With optB88-vdW, we obtain for a (100)-oriented surface of ordered Si0.5Sn0.5 (C2) (H-terminated 3.8 Å slab) an ionization potential of 5.90 eV.
Calculations on Ba2AlInSn2H2 (Pm) with MACE-MPA-0 (machine-learned potential) yield a volume of 25.5 Å³/atom.